Crystal	System	Method	Remark	Result
the hcp Ru(0001) / 12.3 H atoms per nm² / hcp Ru(0001) junction	listed from the bottom up, close-packed rows parallel	DFT (r2SCAN)	an idealized interface	σ_Bader(H) -2.8 e/nm²
Mo(CH3NCH2) on Mo(321)	-	rev-vdW-DF2	this method missed its lab check	E_f (vs. Mo(s), CH4(g), NH3(g), H2(g)) 0.94 eV
amorphous In-Ga-Zn oxide (In:Ga:Zn = 1:3:6)	Zn atom (bonded to 4 O at 1.93 to 2.11 Å), defect-free, quenched sample 3	LAK on r2SCAN geometries	such values missed their lab check; a learned potential made the glass	C_Q (e²qQ/h) of ⁶⁷Zn 21.8 MHz
otherwise H-terminated GaN(0001) with one Sc atom substituted at the nearest equivalent top-layer site not bonded to the reaction site	reaction NH3(g) + CH3* → NH2* + CH4(g) (exchange with a surface group; the molecule's H atom bonds to the surface group's C atom, and the rest of the molecule stays on the surface) at a surface Ga atom, H on 3 of every 4 surface atoms, including a neighbouring Ga, 1.05 nm² slab cell	r2SCAN+rVV10	the surface rearranged as it relaxed	TS distance between the H and C atoms that become bonded 1.27 Å; d(N–H) at the TS (bond cleaved) 1.55 Å; d(Ga–C) at the TS (bond cleaved) 2.21 Å; lower bound on ν_imag at the transition state 844 cm-1
Al(C2H5)3Cl adsorbed on the (100) facet of RuAl with Al as the terminating layer	-	r2SCAN+rVV10//rev-vdW-DF2	the same calculation in rev-vdW-DF2 missed its lab check; a pose with a barely broken bond is lower; some starts fell apart, so it may be short-lived	E_f (vs. Al(s), CH4(g), HCl(g), H2(g)) 1.46 eV
native copper oxide modeled as Cu2O(100) with 5.6 bridging OH nm⁻²	reaction Mo(MeCp)(CO)2(NO) → Mo(MeCp)(CO)(NO)* + CO (Mo(MeCp)(CO)2(NO) = dicarbonyl(methylcyclopentadienyl)(nitrosyl)molybdenum), 1.43 nm² supercell	rev-vdW-DF2//r2SCAN+rVV10	not checked against measurements	reaction energy to the adsorbed products, relative to the separated reactants 0.29 eV; ΔE_rxn (separated reactants → separated products) 0.48 eV; energy cost of desorbing the volatile by-product 0.19 eV
SiH adsorbed on Ni/Si-terminated NiSi(111)	surface cell area 1.16 nm²	r2SCAN+rVV10//rev-vdW-DF2	not checked against measurements; the surface itself rearranges	adsorbate formation energy averaged over the layer, 11.2 nm⁻², with chemical potentials set by SiH4(g) and H2(g) -0.38 eV
atomic boron adsorbed as a layer on Rh(211)	surface cell area 1.07 nm²	RPBE//rev-vdW-DF2	the surface itself rearranges; lies above a mixture of thinner and denser layers in rev-vdW-DF2	adsorbate formation energy averaged over the layer, 5.6 nm⁻², with chemical potentials set by BH3(g) and H2(g) -1.65 eV; adsorbate formation energy averaged over the layer, 11.2 nm⁻², with chemical potentials set by BH3(g) and H2(g) -1.52 eV